Calculated properties

| crystal | system | method | d_NN(Re–O) at q = -4 [Å] | Re displacement from the ideal lattice site, charge state -4 [Å] | d_NN(Re–O) at q = -5 [Å] | Re displacement from the ideal lattice site, charge state -5 [Å] |
|---|---|---|---|---|---|---|
| wurtzite beryllia | Re substituting for Be | DD-RSH-CAM | 1.95 | 0.45 | 1.99 | 0.45 |